r²SCAN+rVV10 gives the reaction C2H5S* → C2H4 + SH* at a full inhibitor layer of diethyl sulfide (bound by Et2S → C2H5S* + C2H5*; 2.7 per nm²) on pristine W(110) (1.48 nm² cell) (remark: this method missed its lab check on layers' densities and losses; a higher saddle may lie on the way) an energy barrier to reaction of 1.46 eV.
HSE06-D3(BJ)//r²SCAN+rVV10 with a CCSD(T) cluster correction predicts that the etch step (*O)SiCl3 + HCl(g) + H2O(g) → *OH + H2O(g) + SiCl4(g) (HCl breaking the last Si-O back bond, with H2O as the proton's relay; once the site has reacted with 2 HCl) on amorphous SiO₂ with a surface OH concentration of 4.1 × 10¹⁴ cm⁻² (at the Si that starts bonded to O at 1.61, Cl at 2.01, Cl at 2.03 and Cl at 2.04 Å, whose 1.61 Å bond breaks, 1.45 nm² cell) (remark: r2SCAN+rVV10 missed its lab check on barriers; a proton is already shared or passed in the adsorbed state; one patch of a glass that a learned potential made; one site of one small amorphous model; the surface is metastable, as it has a lower form) has a reaction barrier measured from the adsorbed initial state of 1.29 eV and a max(E_later − E_earlier) over all pairs of states on the reaction pathway, desorption included of 1.29 eV.
RPBE//r²SCAN+rVV10 gives the reaction SiH2(g) + CH3* → CH2(SiH3)* (insertion in a surface bond) at a surface Si atom on otherwise H-covered 4H-SiC(0001) (a neighbouring Si bears H, 0.98 nm² cell) (remark: not checked against measurements) an activation energy with respect to the adsorbed reactant of 0.83 eV and an E_a,rev of 2.71 eV.
r²SCAN+rVV10 gives the reaction SiH2CH3* → SiH(CH3)* + H* (decomposition of an adsorbed fragment; the group's H moves to a surface Si atom that is bonded to its site, and its Si atom bonds to a surface Si atom that is bonded to its site) at neighbouring atoms of two dimers in one row (Si-SiH2CH3 and Si-H) on otherwise bare Si(001)-(2×1) (2.36 nm² cell) (remark: this method missed its lab check on barriers; a bare dimer is flat rather than buckled in some state) a ΔE‡ of 0.54 eV and an E_a,rev of 0.72 eV.
rev-vdW-DF2//r²SCAN+rVV10 gives the reaction O-SiMe2(NMe2)* + H2O → O-SiMe2(OH)* + HNMe2 (co-reactant's ligand exchange; following O-H* + SiMe2(NMe2)2 → O-SiMe2(NMe2)* + HNMe2; the grafted Si is bonded to one O of the surface) on hydroxylated monoclinic HfO2(-111), with 2.3 terminal OH and 2.3 bridging OH per nm² (1.31 nm² cell) (remark: r2SCAN+rVV10 missed its lab check on barriers; a higher saddle may lie on the way; the barrier may be largely the molecule's release from another site) an activation energy with respect to the adsorbed reactant of 2.13 eV, a transition-state energy relative to the separated reactants of 1.01 eV and an E_b,rev referenced to the adsorbed products of 2.06 eV.
HSE06-D3(BJ)//r²SCAN+rVV10 gives the reaction AsH3(g) → AsH2* + H* (dissociative adsorption; AsH2 goes to the Si atom and H to the Ge atom) at the two atoms of one dimer (bare Si and bare Ge) on otherwise H-saturated Si(001)(2×1) (2.36 nm² cell) (remark: r2SCAN+rVV10 missed its lab check on barriers) an activation energy with respect to the adsorbed reactant of 0.64 eV, a transition-state energy relative to the separated reactants of -0.43 eV and an E_a,rev of 1.93 eV.
optB88-vdW//r²SCAN+rVV10 predicts that the reaction F* + H2 → H* + HF on fluorine-terminated TiN(111) with fluorine on every site that the next nitrogen layer would occupy (0.93 nm² cell) (remark: r2SCAN+rVV10 missed its lab check on barriers) has an energy barrier with respect to the adsorbed state of 1.95 eV and a transition-state energy relative to the separated reactants of 1.88 eV.
ωB97M-V//r²SCAN+rVV10 gives the reaction N-H* + PH2(tBu) → N-PH(tBu)* + H2 (PH2(tBu) = (tert-butyl)phosphine) on a-Si₃N₄ with 4.3 NH₂/nm² and 4.3 NH/nm² (1.16 nm² cell) (remark: r2SCAN+rVV10 missed its lab check on barriers; its edge-sharing tetrahedra may be unusually reactive; one patch of a glass that a learned potential made; the slab has a lower form) an energy barrier with respect to the adsorbed state of 2.47 eV and a transition-state energy relative to the separated reactants of 1.89 eV.
HSE06-D3(BJ)//r²SCAN+rVV10 predicts that the ligand transfer F* + Sn(acac)2 → acac* + SnF(acac), which hands acac to a top Zr atom (originally bonded to 5 F and 3 O) on F-covered monoclinic ZrO₂(-111), 18.0 F atoms/nm² (1.33 nm² cell) (remark: r2SCAN+rVV10 missed its lab check on barriers; a lower path may exist; the saddle covers only part of the step; the starting site has a lower form; the surface is metastable, as it has a lower form) has a reaction barrier with respect to the adsorbed reactant of 0.23 eV, a transition-state energy relative to the separated reactants of -0.73 eV, a reverse barrier height referenced to the adsorbed products of 1.44 eV and a largest cumulative energy rise from any state to a later one on the reaction and desorption pathway of 1.40 eV.
rev-vdW-DF2//r²SCAN+rVV10 predicts that the reaction C2H5* → H* + C2H4(g) (β-hydride elimination; the group's β H atom goes to a surface As atom that is bonded to its site) at the two atoms of one dimer (As-C2H5 and bare As) on otherwise clean GaAs(001)-c(4×4)β (the dimer is the middle one of its block, 1.28 nm² cell) (remark: not checked against measurements; a higher saddle may lie on the way; a lower path may exist; the saddle covers only part of the step) has a ΔE‡ of 1.86 eV.
rev-vdW-DF2//r²SCAN+rVV10 predicts that the reaction SiH2Cl* → SiH2* + Cl* (decomposition of an adsorbed fragment; the group's Cl moves to a surface Ge atom that is bonded to its site, and its Si atom bonds to a surface Ge atom that is bonded to its site) at neighbouring atoms of two dimers in one row (Ge-SiH2Cl and Ge-Cl) on otherwise clean Ge(001)-2×1 (2.56 nm² cell) (remark: r2SCAN+rVV10 missed its lab check on barriers) has a ΔE‡ of 0.60 eV and an E_a,rev of 0.41 eV.
r²SCAN+rVV10 predicts that the reaction N-AlMe2* + H → N-AlMe* + CH4 (ligand's removal by a hydrogen atom; following N-H* + AlMe3 → N-AlMe2* + CH4; the grafted Al is bonded to one N and one NH2 of the surface) on AlN(10-10) with full NH₂ coverage of the surface Al sites and full H coverage of the surface N sites (one per site) (0.93 nm² cell) (remark: not checked against measurements) has an activation energy with respect to the adsorbed reactant of 0.91 eV, a transition-state energy relative to the separated reactants of 0.63 eV and an E_b,rev referenced to the adsorbed products of 2.06 eV.
r²SCAN on r²SCAN+rVV10 geometries predicts that the reaction B-O + NH3 → B-NH2 + H-O of one molecule with one B-O bond in borophosphosilicate glass (Si₂₈B₆P₄O₇₅, B:P:Si = 3:2:14) (at the bond with the lowest transition state found) (remark: barely checked against measurements; the glass is a bond-switching model; probably about 0.2 eV too low, to judge by coupled cluster on molecules) has an activation barrier ΔE‡ referenced to the molecule's most stable precursor state at the bond of 1.00 eV.
RPBE//r²SCAN+rVV10 gives the ligand transfer O* + NbF5 → O-NbF4* + F*, which hands F to a top Al atom (originally bonded to 3 O) on clean α-Al₂O₃(0001) surface (1.37 nm² cell) (remark: not checked against measurements; a higher saddle may lie on the way) a reaction barrier with respect to the adsorbed reactant of -0.03 eV, a transition-state energy relative to the separated reactants of -2.53 eV, a reverse reaction barrier of 0.31 eV and an effective activation energy E_a,eff (largest uphill climb from any state to a later one) of 0.00 eV.